First-principles data

At the r2SCAN level, monoclinic AgSeF5 (Cc) shows a formation energy of -1.6 eV/atom.
According to HSE06, Ca2PdPtO6 (P312) has a formation energy of -1.5 eV/atom.
At the LAK level, orthorhombic Sc-Cu-Au-Ga compound Sc2CuAuGa2 (Pmc21) (remark: doubtful: it includes the strain energy of another functional's geometry) shows a formation energy of -0.6 eV/atom.
At the r2SCAN-L level, triclinic Sb6Se4S2Te3 (P-1) (remark: doubtful: it includes the strain energy of another functional's geometry) shows a formation energy of -0.2 eV/atom.
According to PBEsol, orthorhombic calcium zirconium nitride (CaZrN2) (Imma) has a formation energy of -1.5 eV/atom.
At the rVV10 level, a sheet of ZrMoSe4 (Cm) (1 layer) shows a formation energy of -0.7 eV/atom.
At the LDA level, Y4ScCu5 (P4/mmm) (remark: doubtful: it includes the strain energy of another functional's geometry) shows a formation energy of -0.2 eV/atom.
At the PET-OMat-S (machine-learned potential) level, tetragonal Ti-Ni-Cu compound TiNiCu2 (P4/nmm) shows a formation energy of -0.2 eV/atom.